Task: estimate the r2SCAN+rVV10 result for HfTaTeSSe$_{2}$ in Pm ((001) biaxial strain, ε = +1.2%).
Answer: length of lattice vector a 6.362 Å, unit-cell edge length b 3.663 Å, lattice parameter c 25.17 Å, mass density 7.667 g/cm³, average nearest-neighbor distance 2.613 Å and shortest bond length from Ta to its first coordination sphere 2.503 Å

Q: What does DFT-r2SCAN give for WMoIrCu in Pmm2 ([010] axis strained uniaxially by +1%)?
A: The length of lattice vector a is 2.724 Å, the unit-cell edge length b is 4.417 Å, the lattice parameter c is 4.794 Å, the mass density is 15.42 g/cm³, the average nearest-neighbor distance is 2.698 Å and the shortest bond length from Mo to its first coordination sphere is 2.686 Å.